We ran r2SCAN on Sr12Cu6In (Im-3, no. 204) and found that its interband imaginary permittivity ε″ at 3 eV is 6.0 and its interband imaginary permittivity ε″ at 5 eV is 2.6.